Computed values

r2SCAN, with independent particles predicts that TaHfC<sub>2</sub> (space group I4<sub>1</sub>/amd, #141) has a thin-film extinction coefficient (k) at λ = 193 nm of 2.14, a refractive index n of the film at 193 nm of 2.01 and a thickness needed to block 193 nm light to OD 3 of 49 nm.